Simulation summary

* hcp palladium: GGA-PBEsol density of states within about 0.2 eV of the Fermi level 2.308 states/eV per atom, mean Fermi velocity 2.536 10⁵ m/s
* manganese(II) orthosilicate (space group I-42m): PET-OMat-S (machine-learned potential) (remark: not the ground state) bulk modulus 86 GPa; vs experiment: Mn2SiO4 (olivine, Pnma): bulk modulus = 128.8 GPa (single crystal, 298 K, adiabatic, Hill average of single-crystal constants, resonance)
* TaSi2 (space group Fddd): LAK density of states within about 0.2 eV of the Fermi level 0.219 states/eV per atom
* GeSi7C7Sn (space group P3m1), +0.5% axial strain in the [0001] direction: GGA-PBEsol lattice constant a 3.183 Å, lattice constant c 21.88 Å, density 4.082 g/cm³, mean distance to the nearest neighbour 1.934 Å, shortest distance from C to its first shell of neighbours 1.842 Å, longest distance from C to its first shell of neighbours 2.062 Å
* MnI2, sheet: r2SCAN meta-GGA ionization energy 5.98 eV
* fluorite-type silicon dioxide: PBE+rVV10L (remark: doubtful: it includes the strain energy of another functional's geometry) energy relative to the I4/mmm structure 1160 meV/atom
* V6Li5O12 (space group P-1): PBE+U volume 9.9 Å³/atom
* arsenic monosulfide (space group Fm-3m): DFT-LDA energy of formation 0.03 eV/atom; vs experiment: As4S4 (α, monoclinic, P21/c): formation enthalpy = -146 kJ/mol (298.15 K)
* aluminum monoselenide, two-dimensional crystal, uniaxial Δa/a_0 = -0.75%, with a the shortest lattice vector: PBEsol+D3(BJ) electron affinity 3.52 eV
* Zr2GeSiO8 (space group I-4), -1% uniaxial strain along [100]: DFT-LDA lattice constant c 10.43 Å, density 5.770 g/cm³, mean distance to the nearest neighbour 1.777 Å, shortest distance from Zr to its first shell of neighbours 2.093 Å, longest distance from Zr to its first shell of neighbours 2.287 Å, mean transverse strain 0.345 %
* SnHfSr2O6 (space group I4/m): PW91 energy of formation -2.88 eV/atom
* hexagonal Y2O2S (space group P-3m1): MACE-MPA-0 (machine-learned potential) lowest optical phonon at the zone centre (negative if imaginary) 122.9 cm⁻¹